Calculated properties

With DD-PBE0 on HSE06 geometries, we obtain for the Ba_Hf–Cuᵢ pair in monoclinic HfO₂ (P2₁/c, #14) (charge +1, spin 1, about C1 symmetry, nucleus: O with 1 O at 2.04 Å and 4 Hf at 2.14 to 2.75 Å, 4.88 Å from the atom with the most spin) an isotropic ¹⁷O hyperfine coupling a of -39.7 MHz, an axial ¹⁷O hyperfine coupling b (A∥ = a + 2b) of -42.4 MHz, a quadrupole coupling eQVzz/h of ¹⁷O of -7.12 MHz and a net spin on the atom (in its Voronoi cell) of 0.509 electrons.

With hybrid DFT (HSE06), we obtain for Al on Zr's site next to a vacancy of O in monoclinic ZrO2 (P21/c) (charge 0, spin 1/2, on the O site with 3 Zr at a mean 2.09 Å, about C1 symmetry, nucleus: O with 1 Al at 1.85 Å and 2 Zr at 2.05 to 2.17 Å, 4.1 Å from the atom with the most spin) an isotropic ¹⁷O hyperfine coupling a of -7.86 MHz, an axial ¹⁷O hyperfine coupling b (A∥ = a + 2b) of -1.11 MHz, a quadrupole coupling eQVzz/h of ¹⁷O of -1.39 MHz, a field-gradient asymmetry η of 0.34, a net spin on the atom (in its Voronoi cell) of 0.021 electrons and a net s spin on the atom (in its PAW sphere) of 0.001 electrons.

With hybrid DFT (HSE06), we obtain for the Nb_Al defect in sapphire (Al₂O₃) (charge -1, spin 3/2, about C3 symmetry, nucleus: O with 3 Al at 1.81 to 1.98 Å and 1 Nb at 2.16 Å, 2.16 Å from the atom with the most spin, mean of 3 alike) an isotropic ¹⁷O hyperfine coupling a of -1.07 MHz, an axial ¹⁷O hyperfine coupling b (A∥ = a + 2b) of 1.33 MHz, a quadrupole coupling eQVzz/h of ¹⁷O of 2.55 MHz, a field-gradient asymmetry η of 0.67, a net spin on the atom (in its Voronoi cell) of 0.081 electrons and a net p spin on the atom (in its PAW sphere) of 0.016 electrons.